Calculated properties

compound  symmetry  theory  compression modulus [GPa]
Mg₂La₃Cd intermetallic  Amm2  PET-OMat-S (machine-learned potential)  31
Pd₃NiSb₈ (palladium nickel antimonide)  R-3  SevenNet-0 (machine-learned potential)  88